[DFT (PBE)] Ge1 Sc2 Se1 Te3 (Imm2): density = 5.296 g/cm3, average distance from each atom to its closest neighbor = 2.780 Å, lattice parameter a = 5.801 Å, lattice constant b = 5.880 Å, lattice parameter c = 11.48 Å, mean first-shell distance at the Sc site = 2.893 Å
[PBE+D3(BJ)] HfPt3S8 (C2/m): density = 7.305 g/cm3, average distance from each atom to its closest neighbor = 2.410 Å, lattice parameter a = 10.79 Å, lattice constant b = 7.060 Å, lattice parameter c = 6.086 Å, cell angle beta (conventional cell) = 90.21 deg
[DFT (PBE)] rock-salt ZnO, +4.5% biaxial strain parallel to (001): density = 6.369 g/cm3, average distance from each atom to its closest neighbor = 2.065 Å, shortest bond length from O to its first coordination sphere = 2.065 Å, d_max from O to its first coordination shell = 2.267 Å, strain along the (001) plane normal = -4.815 % [experiment: unstrained ZnO (rock salt, Fm-3m): density 6.91 g/cm³]
[DFT (PBEsol)] NaTl-type LiCd (Fd3̄m): density = 5.491 g/cm3, average distance from each atom to its closest neighbor = 2.862 Å, lattice parameter a = 6.610 Å, ⟨dNN⟩ (Cd site, 8-fold coordination) = 2.862 Å [experiment: a = 6.701 Å (NaTl type (B32))]
[r2SCAN meta-GGA] Bi1 Ca6 N2 Sn1 (Fm3̄m): density = 4.252 g/cm3, average distance from each atom to its closest neighbor = 2.644 Å, lattice parameter a = 9.765 Å, ⟨dNN⟩ (Sn site, 12-fold coordination) = 3.453 Å
[DFT (PBE)] HfWN2 (P-6m2): density = 14.74 g/cm3, average distance from each atom to its closest neighbor = 2.195 Å, lattice parameter a = 2.962 Å, lattice parameter c = 5.786 Å, ⟨dNN⟩ (W site, 6-fold coordination) = 2.146 Å
[DFT (PBE)] TiTaC2 (P4/mmm): density = 9.783 g/cm3, average distance from each atom to its closest neighbor = 2.197 Å, lattice parameter a = 3.125 Å, lattice parameter c = 4.394 Å, ⟨dNN⟩ (Ti site, 6-fold coordination) = 2.206 Å
[DFT (PBE)] Ga3 In1 N4 (Cm): density = 6.170 g/cm3, average distance from each atom to its closest neighbor = 1.990 Å, lattice parameter a = 12.20 Å, lattice constant b = 3.302 Å, lattice parameter c = 5.742 Å, cell angle beta (conventional cell) = 117.8 deg
[DFT (PBEsol)] Cr1 Nb1 S4 (Cmmm), alternating spin-up and spin-down (001) planes: density = 4.165 g/cm3, average distance from each atom to its closest neighbor = 2.322 Å
[DFT (PBE)] Al1 Ba2 O6 Ta1 (P4/mmm): density = 7.303 g/cm3, average distance from each atom to its closest neighbor = 2.148 Å, lattice parameter a = 4.033 Å, lattice parameter c = 8.089 Å, ⟨dNN⟩ (Ba site, 12-fold coordination) = 2.860 Å
[DFT (PBE)] Cd4 S3 Se1 (R3m): density = 4.805 g/cm3, average distance from each atom to its closest neighbor = 2.581 Å, lattice parameter a = 4.240 Å, lattice parameter c = 41.60 Å, ⟨dNN⟩ (Cd site, 4-fold coordination) = 2.598 Å
[DFT (PBEsol)] Fe (Fm-3m) (remark: doubtful): density = 9.368 g/cm3 [experiment: Fe (cubic): density 7.87 g/cm³]